Computed values

Na<sub>2</sub>SrMnP<sub>2</sub>O<sub>8</sub> (space group P-3m1)
functional: SevenNet-l3i5 (machine-learned potential)
remark: without LO-TO splitting
highest zone-center phonon: 1080 cm⁻¹

HfCo<sub>3</sub> (space group Pm-3m)
functional: GGA-PBEsol
remark: without LO-TO splitting
highest zone-center phonon: 247 cm⁻¹

MgNi4Ga3 (space group R-3m)
functional: PET-OMat-S (machine-learned potential)
remark: without LO-TO splitting
highest zone-center phonon: 311 cm⁻¹

B4P3As (space group Amm2)
functional: GFN1-xTB (tight binding)
remark: without LO-TO splitting
highest zone-center phonon: 762 cm⁻¹

Ba3Cd2P4 (space group C2/m)
functional: PET-OMat-S (machine-learned potential)
remark: without LO-TO splitting
highest zone-center phonon: 328 cm⁻¹

ordered K<sub>0.25</sub>Li<sub>0.75</sub>TaO<sub>3</sub> (space group Im-3)
functional: GGA-PBEsol
remark: without LO-TO splitting
highest zone-center phonon: 875 cm⁻¹

ordered Cd<sub>0.6</sub>Zn<sub>0.4</sub>Te (space group Cm)
functional: PET-OMAD-S (machine-learned potential)
remark: without LO-TO splitting
highest zone-center phonon: 181 cm⁻¹

MgAuZn2Ge (space group I4mm)
functional: GGA-PBEsol
remark: without LO-TO splitting
highest zone-center phonon: 240 cm⁻¹

PbHg<sub>2</sub>Se<sub>2</sub>Te (space group P3m1)
functional: PET-OMAD-S (machine-learned potential)
remark: without LO-TO splitting
highest zone-center phonon: 130 cm⁻¹

PbSiGe<sub>2</sub> (space group Pmm2)
functional: MACE-MPA-0 (machine-learned potential)
remark: without LO-TO splitting
highest zone-center phonon: 300 cm⁻¹

AsCl<sub>3</sub> (arsenous chloride) (space group R-3)
functional: rev-vdW-DF2
remark: without LO-TO splitting
highest zone-center phonon: 366 cm⁻¹

Mn3Pd3Pt2Ni2 (space group P4mm)
functional: PET-OMat-S (machine-learned potential)
remark: without LO-TO splitting
highest zone-center phonon: 252 cm⁻¹

HfRhP (space group Pnma)
functional: GGA-PBEsol
remark: without LO-TO splitting
highest zone-center phonon: 382 cm⁻¹

AlPS<sub>2</sub>Se<sub>2</sub> (space group P1)
functional: PET-OMat-S (machine-learned potential)
remark: without LO-TO splitting
highest zone-center phonon: 500 cm⁻¹

Sc2FeTl4Sn2 (space group I4/mmm)
functional: r2SCAN meta-GGA
remark: doubtful; without LO-TO splitting
highest zone-center phonon: 191 cm⁻¹

Ag<sub>3</sub>Cu<sub>5</sub> (space group Cm)
functional: EAM (force field)
remark: without LO-TO splitting
highest zone-center phonon: 235 cm⁻¹

PdO2F (space group C2221)
functional: r2SCAN meta-GGA
remark: without LO-TO splitting
highest zone-center phonon: 1075 cm⁻¹

TlPtF<sub>3</sub> (space group Pm-3m)
functional: GGA-PBEsol
remark: without LO-TO splitting
highest zone-center phonon: 427 cm⁻¹

Ti5TaFe6 (space group Immm)
functional: SevenNet-l3i5 (machine-learned potential)
remark: without LO-TO splitting
highest zone-center phonon: 266 cm⁻¹

Cu<sub>4</sub>Ga<sub>3</sub>Sn<sub>3</sub> (space group P3m1)
functional: MACE-MPA-0 (machine-learned potential)
remark: without LO-TO splitting
highest zone-center phonon: 180 cm⁻¹

Mg<sub>5</sub>BeNiS<sub>8</sub> (space group Immm)
functional: PET-MAD-S 1.6 (machine-learned potential)
remark: without LO-TO splitting
highest zone-center phonon: 421 cm⁻¹

Ta<sub>3</sub>Mn<sub>2</sub>Ag (space group P4/mmm)
functional: PET-OMat-S (machine-learned potential)
remark: without LO-TO splitting
highest zone-center phonon: 275 cm⁻¹

TmAgTe2 (space group R-3m, no. 166)
functional: MACE-MPA-0 (machine-learned potential)
remark: without LO-TO splitting
highest zone-center phonon: 124 cm⁻¹

B2 nickel monoaluminide
functional: GGA-PBEsol
remark: without LO-TO splitting
highest zone-center phonon: 303 cm⁻¹